DFT results

Within PET-OMAD-S (machine-learned potential), C3 Hf2 Ta2 (C2/m) is found to have a bulk modulus B_0 of 221 GPa.
Within PBEsol, Ca1 In3 Sc2 (P4/mmm) is found to have a bulk modulus B_0 of 58 GPa.
Within PBEsol, InAlSe2 (Pmn21) is found to have a bulk modulus B_0 of 33 GPa.
Within PBEsol, Mn4 N3 Zn1 (P6_3/mmc) is found to have a bulk modulus B_0 of 225 GPa.
Au8 Co1 (I4/mmm) was studied in PET-OMat-S (machine-learned potential) (remark: not the ground state), where its bulk modulus B_0 equals 133 GPa.
Within Stillinger-Weber (force field), Cd2ZnS2Te (Cm) is found to have a bulk modulus B_0 of 64 GPa.
Within PBEsol, In2 Mg6 Zn1 (P-62m) is found to have a bulk modulus B_0 of 45 GPa.
La1 O2 Y1 (R-3m) was studied in MACE-MPA-0 (machine-learned potential), where its bulk modulus B_0 equals 102 GPa.
Within PET-OMat-S (machine-learned potential), Pb3 S1 Se3 Sn1 (Cm) is found to have a bulk modulus B_0 of 35 GPa.
Within HSE06, Ba1 Ga4 O7 (P6_3/m) is found to have a bulk modulus B_0 of 149 GPa.
Zr3IrGa5 (P-62m) was studied in PET-OMat-S (machine-learned potential), where its bulk modulus B_0 equals 118 GPa.
Within HSE06, P3 Sb1 (R3) is found to have a bulk modulus B_0 of 36 GPa.
SnPt2Se6 (P-31m) was studied in rev-vdW-DF2, where its bulk modulus B_0 equals 31 GPa.
Within PBEsol, Ag1 Pd1 Zn2 (Fm-3m) is found to have a bulk modulus B_0 of 141 GPa.
Within MACE-MPA-0 (machine-learned potential), Bi2 Ti1 (I4/mcm) is found to have a bulk modulus B_0 of 65 GPa.
Within PET-OMat-S (machine-learned potential), Ag1 Au6 Sn8 (R-3) is found to have a bulk modulus B_0 of 62 GPa.
Within PBEsol, As1 Nb2 P1 Rh2 (P2_1/m) is found to have a bulk modulus B_0 of 238 GPa.
Within PBEsol, LaY5Bi6 (C2/m) is found to have a bulk modulus B_0 of 58 GPa.
Hf1 Nb1 Pd1 Ti1 (P4mm) was studied in PET-MAD-S 1.6 (machine-learned potential), where its bulk modulus B_0 equals 131 GPa.
Within PET-OMat-S+D3(BJ) (machine-learned potential), Br5 Cl1 Ti3 (Cm) is found to have a bulk modulus B_0 of 35 GPa.
Au3 In2 Sb1 (Cmcm) was studied in PET-OMat-S (machine-learned potential), where its bulk modulus B_0 equals 64 GPa.
Within PBEsol, Ga4 Sr3 (Immm) is found to have a bulk modulus B_0 of 37 GPa.
Ca2Fe2Ge2N (C2/m) was studied in SevenNet-l3i5 (machine-learned potential), where its bulk modulus B_0 equals 79 GPa.
Within PET-OMat-S (machine-learned potential), Cs1 K2 Pt2 Rb1 Te4 (C2) is found to have a bulk modulus B_0 of 21 GPa.
Ag1 Au5 Hg1 In1 Mg4 (P2/m) was studied in PBEsol, where its bulk modulus B_0 equals 95 GPa.
Within PET-OMat-S (machine-learned potential), Mn1 Sc2 Si2 Ti1 (P-4m2) is found to have a bulk modulus B_0 of 102 GPa.
Within MACE-MPA-0+D3(BJ) (machine-learned potential), Al1 In1 S3 (C2/m) is found to have a bulk modulus B_0 of 37 GPa.
Al1 Cd2 In3 O8 (R-3m) was studied in r²SCAN, where its bulk modulus B_0 equals 153 GPa.
FeCoPd2 (I4/mmm) was studied in PET-OMat-S (machine-learned potential), where its bulk modulus B_0 equals 149 GPa.
Within Stillinger-Weber (force field), Cd1 Se4 Zn3 (I-42m) is found to have a bulk modulus B_0 of 64 GPa.
Within PET-MAD-S 1.6 (machine-learned potential), Cd2 Li3 Rb3 S6 Zn1 (F222) is found to have a bulk modulus B_0 of 28 GPa.
Within PBEsol, Ir2 Sc3 Sn1 (P4/mmm) is found to have a bulk modulus B_0 of 115 GPa.